| Crystal | Symmetry | System | Method | Result |
|---|---|---|---|---|
| Mo3TaS7Se | P3m1 | phosphorus replacing selenium (P_Se), substituted fraction x = 1/4 | r²SCAN+D3(BJ) | lattice parameter along the a axis 3.226 angstrom; c-axis lattice parameter 24.59 angstrom; doped-site bond distance d_avg, averaged over the 3 nearest neighbours 2.404 angstrom; volumetric strain based on volume per atom -0.597 % |
| GaO | P41212 | (001) facet, film 11.2 angstroms in thickness | r²SCAN+SOC | vacuum work function 5.39 eV |
| MoW4C5 | P-6m2 | oxygen replacing carbon (O_C) (site 1 of 3), 5% O-doped | PBEsol+DMFT | maximum dynamically screened moment of a d shell in the paramagnetic state 0.060 Bohr magnetons; largest instantaneous d-electron local moment 1.706 Bohr magnetons |
| NiCo2Ru2Si10 | C2/m | - | PBEsol | formation enthalpy -0.49 eV/atom |